{"compound": "BiInMg", "space_group": "F-43m", "system": "at 3 GPa", "method": "vdW-DF3-opt1", "density of states within about 0.2 eV of the Fermi energy [states/eV per atom]": 0.297, "average Fermi velocity [10⁵ m/s]": 6.928}